Simulation summary

When AlBAs$_2$ [No. 115] is calculated with DFT-LDA, the harmonic average of the effective mass of holes over crystal directions is 0.223 m0.
We ran GGA-PBEsol on CuKCs$_4$O$_2$Te [No. 123] (remark: doubtful) and found that its harmonic average of the effective mass of holes over crystal directions is 2.065 m0.
When Cs2CoS2F [P-3m1] is calculated with r2SCAN meta-GGA (remark: doubtful), the harmonic average of the effective mass of holes over crystal directions is 2.570 m0.
When the aluminum zinc tin nitride Al$_2$ZnSnN$_4$ [No. 6] is calculated with r2SCAN meta-GGA, the harmonic average of the effective mass of holes over crystal directions is 0.609 m0.
When PbNa$_2$Se$_2$O$_8$ [No. 166] is calculated with r2SCAN meta-GGA, the harmonic average of the effective mass of holes over crystal directions is 2.095 m0.
When the cesium mercury lead chloride Cs$_2$HgPbCl$_6$ [No. 225] is calculated with PBEsol+D3(BJ), the harmonic average of the effective mass of holes over crystal directions is 0.492 m0.
We ran WC on the rubidium potassium lead sulfide RbKPb$_2$S$_3$ [No. 8] and found that its harmonic average of the effective mass of holes over crystal directions is 0.494 m0.
We ran r2SCAN+rVV10 on GaMnP$_2$O$_8$ [No. 5] (remark: doubtful) and found that its harmonic average of the effective mass of holes over crystal directions is 3.420 m0.
When the barium palladium oxide BaPdO$_3$ [No. 186] is calculated with GGA-PBEsol (remark: doubtful), the harmonic average of the effective mass of holes over crystal directions is 3.154 m0.
We ran TASK on RbLiZnSe2 [I-4m2] (remark: doubtful) and found that its harmonic average of the effective mass of holes over crystal directions is 0.877 m0.
We ran r2SCAN+D3(BJ)-ATM on Ag$_3$NaCl$_3$Br [No. 123] and found that its harmonic average of the effective mass of holes over crystal directions is 0.586 m0, its maximum phonon frequency at Γ (simulation cell) is 213.2 cm-1 and its ΔE$_{mix}$ vs. Pm$\bar{3}$m Na$_4$Cl$_3$Br and Pm$\bar{3}$m Ag$_4$Cl$_3$Br is 3.598 meV atom⁻¹.
When CdRb$_2$F$_2$Cl$_2$ [No. 139] is calculated with AM05, the harmonic average of the effective mass of holes over crystal directions is 4.000 m0, the shear modulus (VRH average) is 11.77 GPa, the Young's modulus E in the Hill approximation is 30.64 GPa, the stiffness matrix element C11 is 60.02 GPa and the stiffness matrix element C12 is 25.01 GPa.
We ran GLLB-SC on the calcium magnesium selenide CaMgSe$_2$ [No. 166] and found that its harmonic average of the effective mass of holes over crystal directions is 0.493 m0.
When Na2TeBr4I2 [C2/m] is calculated with r2SCAN meta-GGA, the harmonic average of the effective mass of holes over crystal directions is 3.431 m0.
When the scandium gallium bismuth sulfide ScGaBi$_2$S$_6$ [No. 6] is calculated with WC, the harmonic average of the effective mass of holes over crystal directions is 0.615 m0.
When Y2Ag2TeSSe2 [Cm] is calculated with r2SCAN+SOC, the harmonic average of the effective mass of holes over crystal directions is 0.420 m0 and the ΔE$_{mix}$ vs. Cmm2 YAgSSe and Cmm2 YAgTeSe is 7.163 meV atom⁻¹.